Computed values

Compound, Space group, System, Method, Remark, Result
Li2O, Pnma, S on O's site, r²SCAN with HSE06 band edges, further charges may be stable, (0/-1) level's depth below the conduction band minimum 0.43 eV; (-1/-2) level's depth below the conduction band minimum 0.27 eV
TiMg3SrN4, I41/a, "vanadium at the magnesium position, site 16f at 0.02 0.41 0.06", r²SCAN with HSE06 band edges, -, (-1/-2) level's depth below the conduction band minimum 0.03 eV
barium tetragermanate-type BaSi4O9, P321, oxygen self-interstitial (O_i), r²SCAN with HSE06 band edges, -, (-1/-2) level's depth below the conduction band minimum 1.89 eV
BaAl2P4O14, P-1, titanium at the aluminum position (TiAl), r²SCAN with HSE06 band edges, -, (-1/-2) level's depth below the conduction band minimum 0.41 eV
monoclinic Ti3Bi4O12, -, interstitial hydrogen (H_i), DD-RSH-CAM, -, (+1/0) level's depth below the conduction band minimum 1.19 eV; (0/-1) level relative to the valence band maximum 4.35 eV; (0/-1) level's depth below the conduction band minimum 0.04 eV
alpha-Si3N4, P31c, interstitial Si, r²SCAN with HSE06 band edges, -, (+1/0) level's depth below the conduction band minimum 2.50 eV
hexagonal TiBaO3, P63/mmc, "chlorine at the oxygen position (ClO), site 6h at 0.52 0.04 0.25", DD-RSH-CAM, "further charges may be stable; The perfect crystal gains by a distortion that a defect or a carrier set off in another calculation, so it is probably unstable at 0 K, and these numbers are for the undistorted form", (+1/0) level's depth below the conduction band minimum 0.29 eV
WCaSr2O6, P21/c, "vacant oxygen site (VO), site 4e at 0.27 0.73 0.45", HSE, further charges may be stable, (+1/0) level's depth below the conduction band minimum 0.50 eV